Simulation summary

ZnSnSe$_2$ (P6$_3$mc, no. 186), sheet, thickness 1 layer; HSE06+D3(BJ); calculated minimum direct band gap: 2.128 eV
Ba2SrV2O8 (R-3m), neutral Sr interstitial, 26-atom cell; r²SCAN; total magnetization of the cell: 2 μ_B; largest on-site spin moment: 0.920 μ_B
ZnLa$_8$ (I4/mmm, no. 139); vdW-DF (remark: doubtful: it includes the strain energy of another functional's geometry); ΔE$_f$: 0.03 eV per atom
Ag$_3$Cs$_3$P$_2$ (R-3m, no. 166), neutral cesium monovacancy (V$_{Cs}$) (14-fold site), calculated in a cell of 32 atoms; HSE06; calculated maximum gap around the Fermi energy: 2.107 eV; calculated energy gap between occupied and unoccupied states: 0.000 eV